Crystal	Symmetry	Method	Remark	Result
Al$_2$As$_3$Ga	P3m1	DFT-PBEsol	doubtful	total (electronic + ionic) dielectric constant 12.8
CoLuNi$_4$Pb	Pnma	DFT-PBE	-	enthalpy of formation -0.17 eV/atom